First-principles data

Sr2RuNbO6 (P21/c), (110) surface by r²SCAN → surface energy 1.32 J/m²
orthorhombic scandium germanide (Sc3Ge7) (Cmmm), (131) surface by r²SCAN+rVV10 → surface energy 1.10 J/m²
tetragonal intermetallic FeCo3Ga2(110) surface (P4/mmm) by r²SCAN → surface energy 1.87 J/m²
Hf6PtSn2 (P-62m), (11-20) surface by r²SCAN → surface energy 1.85 J/m²
Zr3ZnN (Cmcm), (001) surface by DFT-LDA → surface energy 2.15 J/m²
tetragonal BeLi2GeO4(121) surface (I-4) by r²SCAN (remark: may be polar) → surface energy 1.59 J/m²
PtGe2 (Fm-3m), (331) surface by r²SCAN → surface energy 0.76 J/m²
wittichenite-type Cu3SbS3(021) surface by r²SCAN → surface energy 0.29 J/m²
orthorhombic zirconium tin oxide (ZrSn15O32) (Fmmm), (011) surface by r²SCAN → surface energy 1.45 J/m²
monoclinic lutetium bismuth tantalum oxide (LuBi3Ta12O36) (Cm), (100) surface by r²SCAN → surface energy 0.93 J/m²
orthorhombic Nb3B3C(101) surface (Cmcm) by r²SCAN → surface energy 2.38 J/m²
Ba3SrTi4O12 (I4mm), (100) surface by r²SCAN → surface energy 1.25 J/m²